Calculated properties

compound; space group; case; method; result
Pd3S8; #2; -; r²SCAN; volume 19 Å³/atom
MnRu3; #194; no spin; r²SCAN; "density 11.63 g/cm³; cohesive energy 5.40 eV/atom; states at Fermi level 0.842 per eV per atom"